hexagonal Pb2SnCl6 (#189) was studied in vdW-DF-cx, where its ΔHf equals -1.24 eV per atom.
tetragonal MgBe2Si2 (#139) was studied in r2SCAN meta-GGA, where its net magnetization equals 0.00 Bohr magnetons per atom.